DFT results

| Compound | Symmetry | Theory | Energy by which the lowest direct gap exceeds the band gap with the DD-r2SCANH functional [eV] |
|---|---|---|---|
| YAl2SbSe6 | Pm | DD-r2SCANH with spin-orbit coupling | 0.33 |